Simulation summary

| Compound | Space group | Functional | Remark | Result |
|---|---|---|---|---|
| MgZn$_2$IrO$_6$ | R3 | r2SCAN and HSE06 | signs depend on the cell's orientation | piezoelectric coefficient d$_{11}$ -4.7 pC/N; piezoelectric coefficient d$_{14}$ 0.8 pC/N; piezoelectric coefficient d$_{15}$ 2.0 pC/N; piezoelectric coefficient d$_{22}$ -2.5 pC/N; piezoelectric coefficient d$_{31}$ 2.4 pC/N; piezoelectric coefficient d$_{33}$ -5.3 pC/N |
| Hf$_3$SnO$_8$ | P2 | r2SCAN meta-GGA | signs depend on the cell's orientation | piezoelectric coefficient d$_{14}$ 6.0 pC/N; piezoelectric coefficient d$_{16}$ 2.5 pC/N; piezoelectric coefficient d$_{21}$ 0.1 pC/N; piezoelectric coefficient d$_{22}$ -0.4 pC/N; piezoelectric coefficient d$_{23}$ -0.3 pC/N; piezoelectric coefficient d$_{25}$ 0.8 pC/N |